Calculated properties

When Ru_Pt in 1T-platinum disulfide (P-3m1) (1 of 9 replaced) is calculated with HLE17 (remark: doubtful: the moment doesn't fit the electron count, so bands are partly filled on this k-mesh), the net spin moment of the cell is 1.202 μB and the largest spin moment on one atom is 0.875 μB. When Au5Ag2Cu (C2/m) is calculated with HISS, the density of states within about 0.4 eV of the Fermi level is 0.232 states/eV per atom. When CuAg(11-20) (R-3m) (t_film = 8.3 Å) is calculated with DFT (r2SCAN), the surface energy is 1.19 J/m². We ran optB88-vdW on Bi2Pd4Sr(1 0 0) (P4_2/mnm) (t_film = 12.3 Å) (remark: doubtful) and found that its density of states within about 0.2 eV of the Fermi level is 0.590 states/eV per atom.